Simulation summary

Task: estimate the B2GP-PLYP-D3(BJ)//ωB97X-D3(BJ) result for the gas-phase dissociation FeCpMe(CO) → FeCpMe + CO (remark: not checked against measurements; a structure keeps a stray imaginary mode).
Answer: bond dissociation energy (BDE) at 0 K 0.90 eV

Q: What does r²SCAN-D4//ωB97X-D3(BJ) give for gaseous SeH(NEtMe) (name: (ethylmethylamido)hydridoselenium) (remark: not checked against measurements; the ion is at best metastable)?
A: The adiabatic ionization energy (AIE) is 7.36 eV.

Q: What does DD-PBE0 give for the chlorine-on-oxygen substitutional defect in amorphous indium-gallium-zinc oxide (In:Ga:Zn molar ratio of 1:3:2) (site average, E_F at the conduction-band edge, referenced to ½Cl2 and ½O2) (remark: a learned potential made the glass; not checked against measurements; some of its traps are shallow in r2SCAN, and may ionise in a larger cell)?
A: The defect formation energy, q = -1 is 2.51 eV.

Q: What does HSE06 ΔSCF on r²SCAN geometries give for the H_i–B_Mg center in rock-salt MgO (charge 0, atom: O with 1 B at 1.56 Å and 5 Mg at 2.07 to 2.32 Å, 1.6 Å from the defect) (remark: such values missed their lab check)?
A: The ΔE_B(O 1s) relative to the perfect crystal is 1.02 eV.